Calculated properties

Formula, Space group, System, Method, Remark, ⁶⁹Ga principal hyperfine coupling constant (smallest in magnitude) [MHz], ⁶⁹Ga A-tensor eigenvalue of intermediate magnitude [MHz], ⁶⁹Ga A-tensor eigenvalue of largest magnitude [MHz]
zinc-blende GaAs, F-43m, "interstitial H, charge 0, spin 1/2, about C3v symmetry, nucleus: Ga with 4 As at 2.44 to 2.46 Å, 5.86 Å from the atom with the most spin, mean of 3 alike", HSE, this charge is never the stable one; the isotropic part lacks core polarization, 88.1, 88.4, 97.1
beta-gallium sesquioxide, C2/m, "Hᵢ-N_O associate, charge +1, spin 1/2, on the O site with 3 Ga at a mean 1.87 Å, about C1 symmetry, nucleus: Ga with 3 O at 1.83 to 1.87 Å and 1 N at 1.89 Å, 1.89 Å from the atom with the most spin", HSE, this charge is never the stable one; the isotropic part lacks core polarization, -115, -122, -124
hexagonal gallium mononitride, -, "N_Ga, charge +3, spin 1/2, about Cs symmetry, nucleus: Ga with 4 N at 1.94 to 1.96 Å, 4.73 Å from the atom with the most spin, mean of 2 alike", HSE, the isotropic part lacks core polarization, 0.08, 0.23, 6.73
indium gallium zinc oxide (InGaZnO₄), P2/m, "Fᵢ, Ga and Zn ordered in rows, charge 0, spin 1/2, about Cs symmetry, nucleus: Ga with 5 O at 1.90 to 2.00 Å, 2.0 Å from the atom with the most spin", HSE, the isotropic part lacks core polarization, -113, -116, -123